Task: estimate the HSEsol result for Ta₃Nb₄ [No. 139].
Answer: volume per atom 18 Å3/atom

Task: estimate the r2SCAN result for YInTe₂ [No. 166].
Answer: volume per atom 34 Å3/atom